Computed values

DFT (PBEsol) gives H diffusion along the coincidence interface of Ru(0001) with Ti(0001) (matched at 16:13 surface cells, rotated by 13.9°, Ti strained by 2.2% and 2.2%) (remark: the same calculation in r2SCAN missed its lab check; an idealized interface; metastable, as the host can rebuild around the defect) an energy of the substitutional H above the most stable state of H there of 2.38 eV.